Calculated properties

When the point defect V_Rh^{×} in cubic RhHf2 in Fd-3m (supercell size: 24 atoms) is calculated with WC, the density of states within about 0.4 eV of the Fermi energy is 0.977 states/eV per atom.
When hexagonal Hf4C3S in P6_3/mmc is calculated with SCAN+rVV10, the density of states within about 0.4 eV of the Fermi energy is 0.265 states/eV per atom.